EAM (force field) run on Cu₂Al₃ [Immm], (001) surface plane, d_slab = 6.9 Å finished: surface energy per unit area = 1.4 J m-2